With PBEsol, we obtain for K2TiFCl4 (P4/mmm) a reflectance at 589 nm of 8.122 %, a refractive index at 589 nm of 1.797, an extinction coefficient at 589 nm of 0.004, a refractive index at 193 nm of 1.818 and an extinction coefficient at 193 nm of 0.539.